Computed values

| formula | space group | system | theory | remark | result |
|---|---|---|---|---|---|
| VZn3 | P63/mmc | - | DFT-HSE06 | doubtful | spin polarisation near the Fermi level -26.80 % |
| Au2CrO2 | P-3m1 | - | DFT-HSE06 | - | spin polarisation near the Fermi level 76.48 %; largest atomic spin magnetic moment 2.582 Bohr magnetons |
| CaCo2O6 | P-31m | - | DFT-HSE06 | doubtful: the run may have ended in a false, metastable or unconverged electronic or spin state | spin polarisation near the Fermi level -100 % |
| Nd2BiO2 | I4/mmm | - | DFT-PBEsol | - | spin polarisation near the Fermi level 93.60 %; largest atomic spin magnetic moment 2.912 Bohr magnetons |
| GdSnC | P4/nmm | on the lattice of GdSnO | MS-PBEl | doubtful | spin polarisation near the Fermi level 11.21 % |
| CoCu2In2 | P3m1 | at 4 GPa | BLYP | doubtful | spin polarisation near the Fermi level -25.24 %; largest atomic spin magnetic moment 0.495 Bohr magnetons |
| Sc3CoIn2 | P4/mmm | +2.4% biaxial strain in the (110) plane | DFT-PBEsol | doubtful | spin polarisation near the Fermi level -5.42 %; E_strain 10.54 meV per atom |
| TaMoS3Te | P3m1 | - | r²SCAN+D3(BJ) | - | spin polarisation near the Fermi level -39.74 %; largest atomic spin magnetic moment 0.362 Bohr magnetons |
| LuCo4Au | F-43m | - | DFT-HSE06 | - | spin polarisation near the Fermi level -51.21 %; largest atomic spin magnetic moment 1.956 Bohr magnetons |
| InTiAl2Sb4 | I-4 | - | DFT-PBEsol | - | spin polarisation near the Fermi level 90.83 %; largest atomic spin magnetic moment 0.816 Bohr magnetons |
| TaCoCu4 | F-43m | on the lattice of TaIrCu4 | DFT-r2SCAN | - | spin polarisation near the Fermi level 0.51 %; largest atomic spin magnetic moment 1.675 Bohr magnetons |
| Ti5Cu3 | P-4m2 | - | DFT-r2SCAN | - | spin polarisation near the Fermi level 15.09 %; largest atomic spin magnetic moment 0.888 Bohr magnetons |
| SrNi2Cu3 | P6/mmm | on the lattice of SrNi2Zn3 | MS0 | - | spin polarisation near the Fermi level -39.48 %; largest atomic spin magnetic moment 0.271 Bohr magnetons |
| NbRu2Mn | Fm-3m | - | DFT-PBEsol | - | spin polarisation near the Fermi level 58.29 %; highest Γ-point phonon frequency of the simulation cell 252.8 cm^-1; largest atomic spin magnetic moment 3.422 Bohr magnetons |
| CeLiGe | P63/mmc | - | DFT-PBEsol | - | spin polarisation near the Fermi level 80.34 %; largest atomic spin magnetic moment 0.612 Bohr magnetons |
| TaRuNi4 | F-43m | - | DFT (LDA) | - | spin polarisation near the Fermi level -2.14 %; largest atomic spin magnetic moment 0.254 Bohr magnetons |
| AuBe5-type ZrNi5 | F-43m | - | r²SCAN+rVV10 | - | spin polarisation near the Fermi level -53.83 %; largest atomic spin magnetic moment 0.659 Bohr magnetons |
| RhNi3 | I4/mmm | on the lattice of CoNi3 | DFT-HSE06 | - | spin polarisation near the Fermi level -48.87 %; largest atomic spin magnetic moment 1.045 Bohr magnetons |
| Ba2IrPtO6 | Fm-3m | - | DFT-r2SCAN | not the ground state | spin polarisation near the Fermi level -72.55 %; largest atomic spin magnetic moment 1.218 Bohr magnetons |
| Ti2CuPd5 | I4/mmm | -2.4% biaxial strain in the (001) plane | DFT-PBEsol | - | spin polarisation near the Fermi level 44.51 %; largest atomic spin magnetic moment 0.376 Bohr magnetons; E_strain 14.41 meV per atom; avg. in-plane stress (+ = tension) -7.184 GPa |
| Ti2Zn | P63/mmc | on the lattice of Ti2Al | HISS | - | spin polarisation near the Fermi level 24.03 %; largest atomic spin magnetic moment 1.381 Bohr magnetons |
| ErFe2Si2 | I4/mmm | +1% biaxial strain in the (001) plane | DFT-PBEsol | - | spin polarisation near the Fermi level -73.20 %; largest atomic spin magnetic moment 2.636 Bohr magnetons; avg. in-plane stress (+ = tension) 2.056 GPa |
| NbRu2Fe | I4/mmm | - | DFT-r2SCAN | - | spin polarisation near the Fermi level -30.89 %; largest atomic spin magnetic moment 3.477 Bohr magnetons |
| Fe7CoN2 | I4/mmm | - | DFT-r2SCAN | - | spin polarisation near the Fermi level -73.62 %; largest atomic spin magnetic moment 3.107 Bohr magnetons |